Computed values

the gas-phase reaction TeH(SMe) → Te + MeSH / r²SCAN-D4//PBE0-D3(BJ) (remark: not checked against measurements; the saddle lies below the separated products; the products need a change of spin) / single-step barrier height in enthalpy at 298 K 111.8 kJ/mol
α-cristobalite SiO2(101) with 4.9 single silanols per nm², band of the antisymmetric Hf-O stretch of O bonded to two Hf (mixed with the motion of the slab's own bonds; one mode per cell) at the reacting site after the step Hf-O-H* + HfCl4 → Hf-O-HfCl3* + HCl (earlier: HfCl4 binds at O-H and loses Cl as HCl, then H2O replaces the grafted group's Cl with OH, releasing HCl (three times)), 1.6 nm² cell / rev-vdW-DF2 (remark: such values missed their lab check in r2SCAN+rVV10; the product may have lower forms; less sure, as it couples to atoms that were held) / harmonic frequency 673 cm^-1
electron-impact ion-pair formation from gas-phase C6F14 giving rearranged CF3CFCF2CF2CF2CF3⁺ and F⁻, parent molecule: perfluorohexane / B2GP-PLYP-D3(BJ)//ωB97X-D3(BJ) (remark: not checked against measurements) / minimum energy thermochemically required for the reaction at 0 K 10.88 eV
bare Mo(110), reaction Ru(EtCp)2 → Ru(EtCp)* + EtCp* (Ru(EtCp)2 = bis(ethylcyclopentadienyl)ruthenium), 1.12 nm² cell / r²SCAN+rVV10 (remark: this method missed its lab check on barriers; a higher saddle may lie on the way; crowded by its periodic images) / apparent barrier (transition state vs. separated reactants) -2.48 eV
OH-terminated amorphous Ta2O5 (4.7 OH nm⁻²), reaction BuPO3H2 → O2P(OH)Bu* + H* (by O-H scission; BuPO3H2 = butylphosphonic acid), 1.27 nm² cell / r²SCAN+rVV10 (remark: one patch of a glass that a learned potential made; the slab has a lower form) / lower bound on the imaginary frequency along the reaction coordinate at the transition state 101 cm^-1
hexagonal Ge (germanium) [P63/mmc, #194], substitutional boron atom occupying the germanium site at the (0001) stacking fault of type I3 (T2), charge -1 / r²SCAN (VASP) / net atomic charge of B from Bader analysis, site nearest the fault plane -0.3 e / closest boron–germanium contact at the position nearest the plane of the fault 2.146 angstrom / B off-site displacement (site nearest the fault plane) 0.01 angstrom / Bader charge on B in the bulk-like region far from the fault -0.3 e / shortest nearest-neighbour distance d(B–Ge) at a site remote from the fault 2.147 angstrom / off-center displacement of B far from the fault 0.01 angstrom
a-InGaZnO (In:Ga:Zn = 3:1:2) with one O atom replaced by N, at an O site originally bonded to In at 2.08 Å, In at 2.16 Å, In at 2.20 Å, In at 2.28 Å / DD-PBE0 (remark: a learned potential made the glass; not checked against measurements, and a related check on crystals missed; a single hole may be bound too weakly; one site in one model) / effective electron correlation energy (U) 0.02 eV
RhCl(PF3)2* dissociation into RhCl(PF3)* and PF3* on Cl-precovered Rh(111) (2.5 Cl/nm²), 1.57 nm² cell / RPBE//rev-vdW-DF2 (remark: it may split as it lands; no saddle, as the path falls straight to the products) / energy barrier of the proposed pathway from the adsorbed reactant 0.13 eV